At the r²SCAN level, a (110)-oriented surface of Ti2Ru3Ga in P4/mmm (8.6 Å thick layer) shows a mean distance to the nearest neighbour of 2.559 Å, a distance between the film's outermost nuclei of 6.787 Å and a shortest distance between two atoms of 2.522 Å.

At the GAM level, the (10-10) surface of WCo5 in P-62m (15.1 Å film) (remark: doubtful) shows a work function of 4.27 eV.

At the r²SCAN level, Pd2AuSn4 in C2/m shows a lattice constant a of 13.11 Å, a lattice constant b of 4.020 Å, a lattice constant c of 6.704 Å, a density of 9.460 g/cm³, a mean distance to the nearest neighbour of 2.710 Å and a β of the conventional cell of 118.5 °.

According to HSE06, TaW3Co6 in P1 has a density of states within about 0.4 eV of the Fermi level of 0.529 states/eV per atom.